Computed values

According to HSE06, the monoclinic Pt5Ag6 (100) surface [C2/m] (t_film = 9.1 Å) (remark: doubtful: it includes the strain energy of another functional's geometry) has a surface energy of 1.5 J/m2.